{"formula": "TiGeO4", "sg": "Cmmm", "xc": "r2SCAN", "volume per atom [Å^3/atom]": 10}